Calculated properties

r2SCAN+rVV10 gives KIBr [I4/mmm] an energy offset between the first and second valence bands of 0.00 eV.
r2SCAN+rVV10 predicts that Cs$_2$YAcS$_4$ [P2/m] has an energy offset between the first and second valence bands of 0.00 eV.
r2SCAN+rVV10 predicts that C$_{15}$H$_8$Cl$_5$NO [P-1] has an energy offset between the first and second valence bands of 0.22 eV.
r²SCAN predicts that GaNb$_3$O$_9$ [Pmc2$_1$] has an energy offset between the first and second valence bands of 0.00 eV.
r2SCAN+rVV10 gives Cs$_3$PaSn$_2$S$_6$ [C2/m] an energy offset between the first and second valence bands of 0.65 eV.
r²SCAN predicts that silver hexafluorotantalate [C2/m] has an energy offset between the first and second valence bands of 0.12 eV.
r²SCAN gives Ca4CdO5 [C2/m] an energy offset between the first and second valence bands of 0.00 eV.
r²SCAN gives Rb2PaF7 [C2/c] an energy offset between the first and second valence bands of 0.00 eV.
r²SCAN gives Mg$_6$Sn$_2$Si [Immm] an energy offset between the first and second valence bands of 0.01 eV.
r²SCAN gives MgB$_2$C$_2$ [Pnnm] an energy offset between the first and second valence bands of 0.19 eV.
r²SCAN predicts that Rb$_3$TlCr$_2$O$_8$ [P-3m1] has an energy offset between the first and second valence bands of 0.49 eV.
r2SCAN+rVV10 gives C$_7$H$_{14}$BrNO [P-1] an energy offset between the first and second valence bands of 0.00 eV.
r²SCAN predicts that Y$_3$PO$_3$ [C2/m] has an energy offset between the first and second valence bands of 0.04 eV.
r²SCAN gives RbInCr$_2$O$_8$ [C2/m] an energy offset between the first and second valence bands of 0.08 eV.
r2SCAN+rVV10 predicts that Ba2TmInSe5 [Cmc21] has an energy offset between the first and second valence bands of 0.01 eV.
r2SCAN+rVV10 predicts that AuInCl$_4$ [I-4] has an energy offset between the first and second valence bands of 0.00 eV.
r2SCAN+rVV10 gives Cs2BaPb2Se4 [C2/m] an energy offset between the first and second valence bands of 0.29 eV.
r²SCAN predicts that K$_2$Be$_3$Se$_4$ [P2/c] has an energy offset between the first and second valence bands of 0.01 eV.
r2SCAN+rVV10 predicts that C$_5$H$_6$F$_6$O$_2$ [P1] has an energy offset between the first and second valence bands of 0.03 eV.
r²SCAN gives NaCeON [R-3m] an energy offset between the first and second valence bands of 1.06 eV.
r2SCAN+rVV10 gives C12H36AlCl3O6S6 [R-3, No. 148] an energy offset between the first and second valence bands of 0.00 eV.
r²SCAN predicts that La$_2$BiCuS$_5$ [Pnma] has an energy offset between the first and second valence bands of 0.00 eV.
r2SCAN+rVV10 gives Cs$_2$NaAlP$_2$ [Ibam] an energy offset between the first and second valence bands of 0.19 eV.
r2SCAN+rVV10 gives Rb$_4$SmTm$_3$Se$_8$ [R-3m] an energy offset between the first and second valence bands of 0.00 eV.